Calculated properties

MgGa2Zn2 [I4/mmm] was studied in MACE-MPA-0 (machine-learned potential) (remark: without LO-TO splitting), where its highest zone-center phonon equals 223 cm-1.

trigonal LaPd₂Sb₂Sr [P3̄m1] was studied in vdW-DF (remark: without LO-TO splitting), where its highest zone-center phonon equals 177 cm-1.

Within r2SCAN meta-GGA, monoclinic BIn₂NP₂ [Cm] (remark: without LO-TO splitting) is found to have a highest zone-center phonon of 923 cm-1.

Within r2SCAN meta-GGA, tetragonal AgTi₂ [I4/mmm] (+2% axial strain in the [100] direction) (remark: without LO-TO splitting) is found to have a highest zone-center phonon of 296 cm-1.

Within DFT (PBEsol), hexagonal C₂Hf₄SeSn [P6̄m2] (remark: without LO-TO splitting) is found to have a highest zone-center phonon of 596 cm-1.

Within r2SCAN meta-GGA, cubic AgHf₂Mo [Fm3̄m] (remark: without LO-TO splitting) is found to have a highest zone-center phonon of 175 cm-1.

Within HSE06 hybrid DFT, tetragonal AlPd₂SbZr₂ [I4̄2d] (remark: without LO-TO splitting) is found to have a highest zone-center phonon of 299 cm-1.

Within HSE06 hybrid DFT, tetragonal Ga₅IrLa [P4/mmm] (remark: without LO-TO splitting) is found to have a highest zone-center phonon of 228 cm-1.

Within PET-OMAD-S (machine-learned potential), InAl2NAs2 [Immm] (remark: without LO-TO splitting) is found to have a highest zone-center phonon of 363 cm-1.

orthorhombic C₂NV₃ [Immm] (+1.5% biaxial strain parallel to (001)) was studied in MACE-MPA-0 (machine-learned potential) (remark: without LO-TO splitting), where its highest zone-center phonon equals 668 cm-1.

Within DFT-LDA, rhombohedral CdPbSe₂ [R3m] (in the unit cell of PbHgSe₂) (remark: without LO-TO splitting) is found to have a highest zone-center phonon of 184 cm-1.

tetragonal PPt₅Ti [P4/mmm] (shear strain of +0.75% between the [110] and [001] directions) was studied in HSE06 hybrid DFT (remark: without LO-TO splitting), where its highest zone-center phonon equals 353 cm-1.

cubic Co₃NPt [Pm3̄m] was studied in PET-OMat-S (machine-learned potential) (remark: without LO-TO splitting), where its highest zone-center phonon equals 530 cm-1.

tetragonal Mn₃Nb₂V [P4/mmm] ((110) biaxial strain, ε_∥ = +3%, ε_⊥ = 0) was studied in DFT (PBEsol) (remark: without LO-TO splitting), where its highest zone-center phonon equals 308 cm-1.

cubic MnOSn₃ [Pm3̄m] was studied in DFT (PBEsol) (remark: without LO-TO splitting), where its highest zone-center phonon equals 138 cm-1.

tetragonal Cd₂Ru [P4/mmm] was studied in HSE06 hybrid DFT (remark: without LO-TO splitting), where its highest zone-center phonon equals 223 cm-1.